Simulation summary

| Compound | Case | Theory | Remark | Vibrational frequency in the harmonic approximation [1/cm] | Harmonic frequency with H replaced by D [1/cm] |
|---|---|---|---|---|---|
| (101) surface of α-cristobalite SiO2 with 4.9 Q³ silanols/nm² | band of the C-C stretch of CH bonded to two C and Ru (the lower in wavenumber of 2 such; one mode per cell) at the reacting site before the step O-Ru(C5H5)* + H2O → O-Ru(OH)* + CpH (earlier: RuCp2 binds at O-H and loses Cp as CpH), in-plane cell area of 1.6 nm² | r²SCAN+rVV10 | such values missed their lab check in r2SCAN+rVV10 | 1119 | 1061 |